We ran HISS on the In2Al(001) surface in C2/c (11.1-Å-thick slab) and found that its computed band gap Eg is 0.00 eV.
When a neutral P-on-Nb antisite defect (site 1 of 4) in Nb2AsP in P1 (cell size N_atoms = 24) is calculated with DFT-r2SCAN, the average outward movement of the atoms coordinating the defect site is 0.004 angstrom and the greatest distance moved by any host atom is 0.088 angstrom.
When CuNiSbS3 in P212121 is calculated with DFT-PBEsol, the formation energy per atom is -0.37 eV per atom.
We ran DFT-r2SCAN on the ZrV3C4(11-20) surface in R-3m (7.5-Å-thick slab) and found that its work function φ is 3.72 eV.